Simulation summary

We ran r²SCAN shifted to the HSE06 gap on lutetium vanadate (P4/nbm) and found that its energy at which direct absorption first reaches 1 per micrometre is 4.00 eV, its calculated onset energy in excess of the band gap E_g is 0.34 eV, its energy at which direct absorption first reaches 10 per micrometre is 4.47 eV, its direct-transition absorption coefficient α(589 nm) is 0.00 per μm and its ideal PCE at 0.5 μm absorber thickness (direct transitions only) is 0.1 %.

We ran r²SCAN shifted to the HSE06 gap on RbNaPuF₆ (P3̄1c) and found that its energy at which direct absorption first reaches 1 per micrometre is 6.89 eV, its calculated onset energy in excess of the band gap E_g is 2.93 eV, its energy at which direct absorption first reaches 10 per micrometre is 7.46 eV, its direct-transition absorption coefficient α(589 nm) is 0.00 per μm and its ideal PCE at 0.5 μm absorber thickness (direct transitions only) is 0.0 %.